First-principles data

H_i in amorphous InGaZnO4 generated with a cooling rate of 3 K/ps, model 4 (168 atoms/cell), Fermi level at EC, reservoir ½H2 / HSE06 (remark: a learned potential made the glass; not checked against measurements) / ΔEf of the most stable configuration among the sites, q = +1 -0.91 eV / formation energy of the charge -1 defect at its most stable site, with only hydrides counted in the -1 state 0.94 eV / energy of formation at the most favourable site as a hydroxyl group with two neighbouring trapped electrons (charge -1) 0.57 eV